According to ωB97M-V//r2SCAN+rVV10, a full inhibitor layer of trimethoxy(phenyl)silane (bound by SiPh(OMe)3 + H* → SiC8H11O2* + CH4O) on amorphous SiO2 with 4.1 OH per nm² (1.45 nm² cell, 2.1 molecules per nm²) (remark: r2SCAN+rVV10 missed its lab check on layers' densities and losses; one patch of a glass that a learned potential made; the slab has a lower form; this layer may not form) has a mean ΔE_rxn per molecule of -0.89 eV and a reaction energy for re-adsorption of the most weakly bound molecule of -1.07 eV.

According to optB88-vdW//r2SCAN+rVV10, a full inhibitor layer of pivalic acid (bound by tBuCOOH + OH* → C5H9O2* + H2O) on a-HfO2 with a surface OH coverage of 6.7 per nm² (1.19 nm² slab cell, inhibitor loading 3.3 molecules/nm²) (remark: r2SCAN+rVV10 missed its lab check on layers' densities and losses; one patch of a glass that a learned potential made) has a mean ΔE_rxn per molecule of -0.84 eV and a reaction energy for re-adsorption of the most weakly bound molecule of -0.82 eV.

According to rev-vdW-DF2//r2SCAN+rVV10, a full inhibitor layer of butyltrihydroxysilane (bound by Si(nBu)(OH)3 → SiC4H11O3* + ½ H2) on bare Ru(0001) (1.57 nm² cell, 5.1 molecules per nm²) (remark: r2SCAN+rVV10 missed its lab check on layers' densities and losses) has a mean ΔE_rxn per molecule of -1.89 eV and a reaction energy for re-adsorption of the most weakly bound molecule of -1.77 eV.

At the RPBE//r2SCAN+rVV10 level, a full inhibitor layer of pentanenitrile (bound by BuCN → C5H8N* + ½ H2) on bare (111) face of copper (1.48 nm² slab cell, inhibitor loading 6.1 molecules/nm²) (remark: r2SCAN+rVV10 missed its lab check on layers' densities and losses; the full layer is unfavourable at 200 °C and 100 Pa; this layer may not form) shows a mean ΔE_rxn per molecule of 1.50 eV and a reaction energy for re-adsorption of the most weakly bound molecule of 2.20 eV.

At the ωB97M-V//r2SCAN+rVV10 level, a full inhibitor layer of hexamethyldisilazane (bound by SiMe3(NHSiMe3) + H* → SiC3H9* + SiC3H11N) on amorphous Al2O3 with 7.2 OH per nm² (1.11 nm² cell, 2.7 molecules per nm²) (remark: r2SCAN+rVV10 missed its lab check on layers' densities and losses; one patch of a glass that a learned potential made; the slab has a lower form; this layer may not form) shows a mean ΔE_rxn per molecule of -0.93 eV and a reaction energy for re-adsorption of the most weakly bound molecule of -0.88 eV.

At the RPBE//r2SCAN+rVV10 level, a full inhibitor layer of benzaldehyde (bound by benzaldehyde → C7H5O* + ½ H2) on bare (110) face of tungsten (1.48 nm² slab cell, inhibitor loading 2.0 molecules/nm²) (remark: r2SCAN+rVV10 missed its lab check on layers' densities and losses) shows a mean ΔE_rxn per molecule of -1.33 eV and a reaction energy for re-adsorption of the most weakly bound molecule of -1.09 eV.

At the r2SCAN+rVV10 level, a full inhibitor layer of pivalic acid (bound by tBuCOOH → C5H9O2* + ½ H2) on bare TiN(100) (1.78 nm² cell, 3.9 molecules per nm²) (remark: this method missed its lab check on layers' densities and losses; its electronic state is in doubt) shows a mean ΔE_rxn per molecule of -2.42 eV and a reaction energy for re-adsorption of the most weakly bound molecule of -1.04 eV.

According to optB88-vdW//r2SCAN+rVV10, a full inhibitor layer of hexafluoroacetylacetone (enol) (bound by Hhfac + NH2* → C5HO2F6* + NH3) on a-Si3N4 with 4.3 NH2/nm² and 4.3 NH/nm² (1.16 nm² slab cell, inhibitor loading 1.7 molecules/nm²) (remark: r2SCAN+rVV10 missed its lab check on layers' densities and losses; one patch of a glass that a learned potential made; the slab has a lower form) has a mean ΔE_rxn per molecule of -0.84 eV and a reaction energy for re-adsorption of the most weakly bound molecule of -0.87 eV.